Calculated properties

CaPb2O5 in P-1 by SevenNet-0 (machine-learned potential) => volume 15.3 Å³/atom
CBr2O4 in Pna21 by r²SCAN0 => theoretical smallest direct gap 4.403 eV